DFT results

At the r²SCAN level, La$_{3}$Mg$_{4}$Zn$_{4}$ [Immm] shows a net spin moment of 0.00 μB/atom.
At the r²SCAN level, HfFeIrSn [F$\bar{4}$3m] shows a net spin moment of 0.00 μB/atom.
At the r²SCAN level, SrCe$_{2}$S$_{4}$ [I$\bar{4}$2d] shows a net spin moment of 0.00 μB/atom.
At the r2SCAN+U level, K$_{2}$Cu$_{3}$ZrF$_{12}$ [C2] shows a net spin moment of 0.00 μB/atom.
According to r2SCAN+U, LiCo(SO$_{4}$)(OH) [P2$_{1}$/c] has a net spin moment of 0.00 μB/atom.
According to r2SCAN+U, Li3MnV(PO4)3 [P-1] has a net spin moment of 0.00 μB/atom.
According to r²SCAN, Y$_{4}$GaBi [C2/c] has a net spin moment of 0.45 μB/atom.
According to r²SCAN, Hf3Mn2Zn [P4/mmm] has a net spin moment of 0.61 μB/atom.